Computed values

Formula, Space group, System, Functional, Remark, Result
TaMoN2, P-6, -, GGA-PBEsol, -, electronic density of states near the Fermi level (within about 0.4 eV) 0.494 states/eV per atom; G_Hill 116.5 GPa; Young's modulus (Voigt–Reuss–Hill average) 311.6 GPa; single-crystal elastic constant C11 445.4 GPa; single-crystal elastic constant C12 278.9 GPa; single-crystal elastic constant C13 208.2 GPa
Bi2InSbTe6, Cm, "2D form, 2 layers", PBE+D3, doubtful, E_vac − E_VBM 4.8 eV
1T-HfS2, P-3m1, -, GGA-PBE, -, hole effective mass (harmonic mean over directions) 0.678 mₑ
hexagonal WC, -, "oxygen substituting for carbon (OC), under +0.5% of biaxial strain in the (0001) plane, 1 in 18", GGA-PBE, -, energy of substitution -1.5 eV
Fe2Mn, P-3m1, "Al substituting for Mn, 11.1% Al", GGA-PBEsol, not the ground state, unit-cell parameter a 2.442 Å; unit-cell parameter c 5.989 Å; ⟨d⟩ from the doped site to its 12 NNs 2.518 Å; lattice volume change on a per-atom basis 1.673 %
Ti, P6/mmm, "(10-10) surface, 14.5 Å film", GGA-PBE, -, electronic density of states near the Fermi level (within about 0.2 eV) 1.216 states/eV per atom
CaCdBi4O12, Pm, -, r2SCAN meta-GGA, -, mass per unit volume 7.639 g/cm3; ⟨d_NN⟩ 2.116 Å; unit-cell parameter a 5.556 Å; b lattice parameter 8.004 Å; unit-cell parameter c 5.770 Å; conventional unit cell angle β 90.33 deg
Sn2SSe, P2_1/m, -, rev-vdW-DF2, -, average spacing between adjacent layers 11.48 Å